Computed values

LDA run on As2S2Ti7 (space group Imm2, No. 44), O replacing S, 1 in every 6 substituted finished: D(E) averaged from about 0.4 eV below to about 0.4 eV above E_F = 0.700 states/eV per atom
r2SCAN run on Ge2Pd4Si2Zr3 (space group C2/m, No. 12), As replacing Si, 1 in every 6 substituted finished: D(E) averaged from about 0.4 eV below to about 0.4 eV above E_F = 0.343 states/eV per atom
LDA run on HfTaAl4 (space group F-43m) finished: D(E) averaged from about 0.4 eV below to about 0.4 eV above E_F = 0.463 states/eV per atom
r2SCAN run on Ti8N4O (space group P-4m2), neutral Ti vacancy (next to 1 N and 2 O), 26-atom cell finished: D(E) averaged from about 0.4 eV below to about 0.4 eV above E_F = 0.569 states/eV per atom